ZnWO4 (P2/c), holes by HSE06 + SOC → S (600 K, doping 1e+18 cm⁻³) 812 uV/K, S (600 K, doping 1e+19 cm⁻³) 614 uV/K, S (600 K, doping 1e+20 cm⁻³) 416 uV/K, S (600 K, doping 1e+21 cm⁻³) 219 uV/K